Calculated properties

## first activated complex formed as H<sub>3</sub>PO<sub>4</sub> splits the zinc–tellurium bond of Zn(OH)(H<sub>2</sub>O)<sub>2</sub>-TeH (a cluster mimicking ZnTe) in aqueous solution, 3 further explicit waters, etchant at 1 mol/L, a path on which the metal first binds the new group; at this point: Zn-O forms
B3LYP-D4/C-PCM results
r(Zn–Te_leaving): 2.576 Å
unsigned wavenumber of the imaginary mode: 87 1/cm
Zn-O distance (forming bond): 2.565 Å
∠(forming bond, bond to LG): 96 deg

## the intermediate in the aqueous cleavage of the Zn-Te bond of Zn(OH)(H2O)2-TeH (a cluster model of ZnTe) by HF, 3 further explicit waters, etchant at 1 mol/L, a path on which the metal first binds the new group; at this point: with the bond whole and a new group other than water on the metal
B3LYP-D4/C-PCM results
r(Zn–Te_leaving): 2.571 Å
interatomic distance between Zn and F in the new bond: 1.958 Å
angle between the newly formed bond and the leaving-group bond: 118 deg